Formula & Space group & Case & Method & Remark & Electron affinity [eV] & measured \\
\hline
Sr3SiCl2 & Immm & (100) surface, 12.2 Å film & GGA-PBEsol & - & 2.31 & - \\
cesium strontium bromide (CsSrBr$_{3}$) & R-3, #148 & (11-20) surface, 8.1 Å film & BLYP & - & 1.51 & - \\
lanthanum ruthenium aluminum oxide (La$_{2}$RuAlO$_{6}$) & R-3, #148 & (11-20) surface, 11.1 Å film & r²SCAN & - & 3.98 & - \\
1T-PtSe2 & P-3m1 & sheet, 1 layer & rev-vdW-DF2 & - & 4.58 & - \\
ordered MgSe$_{0.5}$Te$_{0.5}$ & R-3m, #166 & (11-20) surface, 10.0 Å film & SCAN & - & 3.98 & - \\
strontium bismuth oxide (SrBi$_{2}$O$_{6}$) & P-31m, #162 & (11-20) surface, 5.6 Å film & GGA-PBEsol & - & 6.25 & - \\
GaB$_{2}$P$_{2}$Sb & P3m1, #156 & (11-20) surface, 7.2 Å film & r²SCAN & - & 4.56 & - \\
Mg$_{2}$SnSiAs$_{4}$ & I-4, #82 & (100) surface, 6.0 Å film & HSE & - & 3.74 & - \\
MnGe$_{4}$Se$_{5}$ & I4, #79 & (100) surface, 8.7 Å film & GGA-PBEsol & - & 3.79 & - \\
TiGeN2O & Cc & (010) surface, 6.0 Å film & HSE & - & 2.96 & - \\
rubidium magnesium cadmium fluoride (Rb$_{2}$MgCdF$_{6}$) & Fm-3m, #225 & (110) surface, 9.0 Å film & GGA-PBEsol & - & 4.08 & - \\
MgCdTe2 & Pmc21 & (110) surface, 7.9 Å film & HSE12s & - & 3.33 & - \\
beryllium cadmium selenide (BeCdSe$_{2}$) & Pmn2$_{1}$, #31 & (100) surface, 7.8 Å film & r2SCAN+SOC & - & 3.54 & - \\
LuOBr & R-3m, #166 & two-dimensional (2D) nanosheet, 2 layers & r2SCAN+D4 & - & 3.21 & - \\
HgGa$_{4}$P$_{4}$Se & R3m, #160 & (11-20) surface, 3.9 Å film & GGA-PBEsol & - & 4.00 & - \\
CoAs$_{2}$O$_{6}$ & P-31m, #162 & (11-20) surface, 9.6 Å film & HSE & not the ground state & 4.83 & - \\
P$_{4}$N$_{6}$O & Pnnm, #58 & (010) surface, 6.9 Å film & GGA-PBEsol & - & 4.42 & - \\
Sb$_{2}$Te$_{5}$ & C2/m, #12 & two-dimensional (2D) nanosheet, 1 layer & optB86b-vdW & - & 4.46 & - \\
K2Li2SnTe4 & - & (110) film, about 9 Å thick (on the ordered crystal's own axes) & GGA-PBEsol & - & 4.13 & - \\
stannite Cu$_{2}$HgGeTe$_{4}$ & I-42m, #121 & (100) surface, 12.3 Å film & LDA & - & 4.84 & - \\
indium gallium aluminum nitride (InGa$_{3}$Al$_{2}$N$_{6}$) & P31m, #157 & (10-10) surface, 14.5 Å film & HSE & - & 3.50 & - \\
K$_{2}$TeBr$_{4}$I$_{2}$ & C2/m, #12 & (001) surface, 6.4 Å film & HISS & - & 3.74 & - \\
MgCd3S3Se & P3m1 & (11-20) surface, 8.3 Å film & r²SCAN & - & 3.90 & - \\
tin platinum selenide (SnPtSe$_{4}$) & C2/m, #12 & two-dimensional (2D) nanosheet, 1 layer & rev-vdW-DF2 & - & 4.87 & - \\
rubidium lithium tin chloride (RbLiSnCl$_{6}$) & P312, #149 & (11-20) surface, 9.7 Å film & PBEsol+D3(BJ) & - & 5.06 & - \\
CdGa2HfO6 & P-3m1 & (11-20) surface, 5.1 Å film & r²SCAN & - & 3.49 & - \\
strontium lead fluoride (SrPb$_{2}$F$_{6}$) & Immm, #71 & (001) surface, 12.4 Å film & HLE16 & - & 1.98 & - \\
CrPS$_{3}$Te & - & $\mathrm{Co_{Cr}}$ in a sheet, 1 in 6 & LDA & - & 5.39 & - \\
Cs$_{2}$NbSeCl$_{5}$ & I4mm, #107 & (100) surface, 14.6 Å film & GAM & - & 4.59 & - \\
cadmium fluoride (CdF$_{2}$) & P4$_{2}$/mnm, #136 & (110) surface, 14.5 Å film & HSE & - & 4.95 & CdF2 (fluorite, Fm-3m): electron affinity 4 eV (single crystal, photoemission yield) \\
calcium cadmium iodide (Ca$_{2}$CdI$_{6}$) & C2/m, #12 & two-dimensional (2D) nanosheet, 3 layers & HISS & - & 3.56 & - \\
MgScGa & - & (110) film, about 9 Å thick & HSE12 & - & 3.73 & - \\